crystal  symmetry  system  theory  remark  result
VSe2  -  neutral Se vacancy in a sheet, 36-atom cell  DFT-PBEsol  -  work function 5.33 eV
ScAgV2O7  C2, monoclinic  Mo at the vanadium position, 1-in-6 replacement  WC  doubtful: it includes the strain energy of another functional's geometry  substitution energy 2.59 eV
Cu3Sn  P63/mmc, hexagonal  Ge at the Sn position, 1-in-6 replacement  r2SCAN+rVV10  -  density of states within about 0.4 eV of the Fermi level 0.267 states/eV per atom
Sb2STe2  Pm  -  HSE06+D3  -  mean electron mass 0.14 electron masses
ZrV2B2  I4/mmm  (100) surface, 6.8 Å film  DFT-HSE06  -  density of states within about 0.2 eV of the Fermi level 0.539 states/eV per atom
(001) YbPtGe surface  Pnma, orthorhombic  d_slab = 14.9 Å  DFT-PBEsol  doubtful  density of states within about 0.2 eV of the Fermi level 2.061 states/eV per atom
In6GaSb7  P1, triclinic  neutral antisite Ga on the Sb sublattice (site 7 of 7), 28 atoms per supercell, pure elements as reference  DFT-PBEsol  -  defect formation energy 1.26 eV
Sc3InGaN5  Imm2  (010) surface, 9.0 Å film  r2SCAN+rVV10  -  surface energy 1.34 J/m²
Na2UO4  Pbam  (100) surface, 14.2 Å film  HISS+SOC  -  ionization potential 7.21 eV
In2GaAl4P7  Imm2  Pb substituting for In, 1 in 4  DFT (LDA)  doubtful: it includes the strain energy of another functional's geometry  substitution energy 1.69 eV
Sn4S5  I4/m, tetragonal  neutral H interstitial, 36 atoms/cell  DFT-PBEsol  -  density of states within about 0.4 eV of the Fermi level 0.363 states/eV per atom
(001) Zr6N2O surface  Pnnm, orthorhombic  d_slab = 4.9 Å  DFT-HSE06  -  theoretical band gap 0.00 eV
Sr2ZnO2I2  C2/m, monoclinic  -  DFT-HSE06  -  theoretical widest gap near the Fermi level 4.262 eV; theoretical gap between filled and empty levels 4.262 eV
Ca5VO6  C2/m  -  HISS  not the ground state  theoretical widest gap near the Fermi level 3.728 eV; theoretical gap between filled and empty levels 3.728 eV; largest spin moment on one atom 2.501 μB
(010) Pt5In surface  Cmmm, orthorhombic  d_slab = 17.9 Å  r2SCAN+D3(BJ)+SOC  -  density of states within about 0.2 eV of the Fermi level 0.893 states/eV per atom
Au6InBi5  R32, rhombohedral  -  HSEsol  doubtful  energy of mixing from AuBi and AuIn in the P63/mmc structure 8.852 meV/atom
GST124  R3m, rhombohedral  2D form, 1L  rev-vdW-DF2  doubtful  electron affinity 4.94 eV
Nb2MoN3  P-6m2, hexagonal  -  DFT-r2SCAN  -  lattice constant a 2.948 Å; lattice constant c 16.65 Å
In4GaAsSb4  R3m, rhombohedral  -  DFT-HSE06  -  density of states within about 0.2 eV of the Fermi level 0.023 states/eV per atom
SrBe2P2  I4/mmm, tetragonal  -  PET-MAD-S 1.6+D3(BJ) (machine-learned potential)  -  volume 16.6 Å³ per atom
WReSSe3  Pmn21, orthorhombic  -  TM  doubtful: it includes the strain energy of another functional's geometry  energy of formation -0.43 eV per atom
1T-hafnium ditelluride  -  Sb at the Hf position, 1-in-9 replacement  DFT (LDA)  doubtful  density of states within about 0.4 eV of the Fermi level 0.270 states/eV per atom
As14Be2Te19  P1, triclinic  widely separated impurity pair  SCAN+rVV10  -  theoretical gap between filled and empty levels 0.000 eV
CuGe2As3  Imm2, orthorhombic  -  TM  -  theoretical band gap 0.00 eV